Simulation summary

1. cubic aluminum (space group Fm-3m), Hf randomly substituted for Al, N_defects/N_sites = 2.9/100: DFT (PBEsol) shortest Hf–Hf distance 2.92 angstrom, d_min(Hf–Al) 2.82 angstrom, shortest Al–Al distance 2.79 angstrom